First-principles data

With r2SCAN meta-GGA, we obtain for interstitial N paired with interstitial O in Ru (P63/mmc) (96-site supercell, pair separation 3.16 Å, 1 common host neighbor, N coordinated by 6 Ru and O by 4 Ru) a change in total relaxation volume on association of the two defects of 0.4 Å3, a maximum displacement d_max of the host atoms of 0.38 Å, a Bader charge on N of -1.08 e, a shortest N-Ru interatomic distance of 1.94 Å, a Bader charge on O of -0.96 e and a shortest O-Ru interatomic distance of 1.87 Å.
Calculations on the Al_Mo–Cl_Mo defect pair in Mo (Im-3m) (108-site supercell, 3.07 Å apart on lattice sites 2.73 Å apart, no shared host neighbours) with r2SCAN meta-GGA yield a change in total relaxation volume on association of the two defects of 0.8 Å3, a maximum displacement d_max of the host atoms of 0.08 Å, a Bader charge on Al of 0.90 e, a shortest Al-Mo interatomic distance of 2.75 Å, an off-center displacement of Al of 0.01 Å and a Bader charge on Cl of -0.80 e.
Calculations on the Co-O pair (Co on Cu's site and interstitial O) in Cu (Fm-3m) (108-site supercell, 3.14 Å apart, sharing 3 host neighbours, O beside 6 Cu) with r2SCAN meta-GGA yield a change in total relaxation volume on association of the two defects of -0.2 Å3, a maximum displacement d_max of the host atoms of 0.19 Å, a Bader charge on Co of 0.20 e, a shortest Co-Cu interatomic distance of 2.52 Å, an off-center displacement of Co of 0.04 Å and a Bader charge on O of -1.14 e.